Computed values

MgO (No. 225), Cl substituting for O (Cl_O), charge +1, no free-carrier scattering, 1e20 defects/cm³, 300 K, relaxation-time approximation by HSE06 (partly with r²SCAN force constants) + T-matrix and Boltzmann transport (remark: the same calculation in r2SCAN missed its lab check on dopants that give free carriers; the defect's scattering is probably a little low) → phonon frequency (below which 50% of the heat is carried) 5.5 THz, phonon mean free path (below which 50% of the heat is carried) 41 nm
4H-SiC (No. 186), Y substituting for C (Y_C), 4H polytype, quasi-cubic (k) C site, charge +3, Y relaxed off the site, like an interstitial beside a vacancy, no free-carrier scattering, 1e20 defects/cm³, 300 K, relaxation-time approximation by r²SCAN + T-matrix and Boltzmann transport (remark: this method missed its lab check on dopants that give free carriers; the defect's scattering is probably a little low) → phonon frequency (below which 50% of the heat is carried) 2.1 THz, phonon mean free path (below which 50% of the heat is carried) 2700 nm
zincite (ZnO), Ni substituting for Zn (Ni_Zn), charge +1, 3 unpaired electrons, no free-carrier scattering, 1e20 defects/cm³, 300 K, relaxation-time approximation by r²SCAN + T-matrix and Boltzmann transport (remark: this method missed its lab check on dopants that give free carriers; the defect's scattering is probably a little low; leaves out scattering by the defect's spin or reorientation) → phonon frequency (below which 50% of the heat is carried) 2.2 THz, phonon mean free path (below which 50% of the heat is carried) 120 nm
Si-I, substitutional Co impurity (Co_Si), charge +1, no free-carrier scattering, 1e20 defects/cm³, 300 K, relaxation-time approximation by r²SCAN + T-matrix and Boltzmann transport (remark: this method missed its lab check on dopants that give free carriers) → phonon frequency (below which 50% of the heat is carried) 1.7 THz, phonon mean free path (below which 50% of the heat is carried) 1300 nm
zinc-blende GeSi (F-43m), Mn on Ge's site, ordered model, neutral, 3 unpaired electrons, 1e20 defects/cm³, 300 K, relaxation-time approximation by r²SCAN + T-matrix and Boltzmann transport (remark: this method missed its lab check; leaves out scattering by the defect's spin or reorientation; rough, as its electronic state depends on the k-points; the real, disordered material conducts heat much less well) → phonon frequency (below which 50% of the heat is carried) 2.9 THz, phonon mean free path (below which 50% of the heat is carried) 84 nm
ZB GaAs, La substituting for Ga (La_Ga), neutral, La relaxed off the site, 1e20 defects/cm³, 300 K, relaxation-time approximation by r²SCAN + T-matrix and Boltzmann transport (remark: this method missed its lab check; rough, as an atom is too loosely held to be harmonic) → phonon frequency (below which 50% of the heat is carried) 2.1 THz, phonon mean free path (below which 50% of the heat is carried) 66 nm
zinc-blende AlP (F-43m), Cl on P's site, charge +2, no free-carrier scattering, 1e20 defects/cm³, 300 K, relaxation-time approximation by PBEsol (partly with r²SCAN force constants) + T-matrix and Boltzmann transport (remark: the same calculation in r2SCAN missed its lab check on dopants that give free carriers; the defect's scattering is probably a little low) → phonon frequency (below which 50% of the heat is carried) 2.1 THz, phonon mean free path (below which 50% of the heat is carried) 200 nm
zinc-blende InAs, Ta substituting for In (Ta_In), charge +2, no free-carrier scattering, 1e20 defects/cm³, 300 K, relaxation-time approximation by PBEsol (partly with r²SCAN force constants) + T-matrix and Boltzmann transport (remark: the same calculation in r2SCAN missed its lab check on dopants that give free carriers; the defect's scattering is probably a little low; the change in the bonds probably reaches beyond the atoms calculated; from a small supercell, whose images affect the defect strongly; the host's gap nearly or wholly closes in this functional) → phonon frequency (below which 50% of the heat is carried) 0.79 THz, phonon mean free path (below which 50% of the heat is carried) 320 nm
cubic AlSb, Zn substituting for Al (Zn_Al), charge -1, no free-carrier scattering, 1e20 defects/cm³, 300 K, relaxation-time approximation by r²SCAN + T-matrix and Boltzmann transport (remark: this method missed its lab check on dopants that give free carriers; the defect's scattering is probably a little low) → phonon frequency (below which 50% of the heat is carried) 1.5 THz, phonon mean free path (below which 50% of the heat is carried) 280 nm
α-Ga2O3 (No. 167), Ti substituting for Ga (Ti_Ga), charge +1, no free-carrier scattering, 1e20 defects/cm³, 300 K, relaxation-time approximation by PBEsol (partly with r²SCAN force constants) + T-matrix and Boltzmann transport (remark: the same calculation in r2SCAN missed its lab check on dopants that give free carriers; the defect's scattering is probably a little low) → phonon frequency (below which 50% of the heat is carried) 2.5 THz, phonon mean free path (below which 50% of the heat is carried) 65 nm
argutite (GeO2), Ga substituting for Ge (Ga_Ge), charge -1, no free-carrier scattering, 1e20 defects/cm³, 300 K, relaxation-time approximation by PBEsol (partly with r²SCAN force constants) + T-matrix and Boltzmann transport (remark: the same calculation in r2SCAN missed its lab check on dopants that give free carriers; the defect's scattering is probably a little low) → phonon frequency (below which 50% of the heat is carried) 3.9 THz, phonon mean free path (below which 50% of the heat is carried) 60 nm
wurtzite BeO, P substituting for Be (P_Be), charge +3, no free-carrier scattering, 1e20 defects/cm³, 300 K, relaxation-time approximation by r²SCAN + T-matrix and Boltzmann transport (remark: this method missed its lab check on dopants that give free carriers; the defect's scattering is probably a little low) → phonon frequency (below which 50% of the heat is carried) 5.7 THz, phonon mean free path (below which 50% of the heat is carried) 98 nm
wurtzite AlN (P63mc), As on Al's site, charge -2, As relaxed off the site, no free-carrier scattering, 1e20 defects/cm³, 300 K, relaxation-time approximation by HSE06 (partly with r²SCAN force constants) + T-matrix and Boltzmann transport (remark: the same calculation in r2SCAN missed its lab check on dopants that give free carriers; the defect's scattering is probably a little low; from a small supercell, whose images affect the defect strongly) → phonon frequency (below which 50% of the heat is carried) 3.9 THz, phonon mean free path (below which 50% of the heat is carried) 61 nm
ZnInGaO4 (No. 160), La substituting for Ga (La_Ga), ordered model, neutral, 1e20 defects/cm³, 300 K, relaxation-time approximation by r²SCAN + T-matrix and Boltzmann transport (remark: this method missed its lab check; the real, disordered material conducts heat much less well) → phonon frequency (below which 50% of the heat is carried) 1.3 THz, phonon mean free path (below which 50% of the heat is carried) 260 nm
ZB InP, Ca substituting for In (Ca_In), charge -1, no free-carrier scattering, 1e20 defects/cm³, 300 K, relaxation-time approximation by PBEsol (partly with r²SCAN force constants) + T-matrix and Boltzmann transport (remark: the same calculation in r2SCAN missed its lab check on dopants that give free carriers; the defect's scattering is probably a little low) → phonon frequency (below which 50% of the heat is carried) 0.96 THz, phonon mean free path (below which 50% of the heat is carried) 270 nm
rutile SnO2, In substituting for Sn (In_Sn), charge -1, no free-carrier scattering, 1e20 defects/cm³, 300 K, relaxation-time approximation by HSE06 (partly with r²SCAN force constants) + T-matrix and Boltzmann transport (remark: the same calculation in r2SCAN missed its lab check on dopants that give free carriers; the defect's scattering is probably a little low) → phonon frequency (below which 50% of the heat is carried) 3.0 THz, phonon mean free path (below which 50% of the heat is carried) 85 nm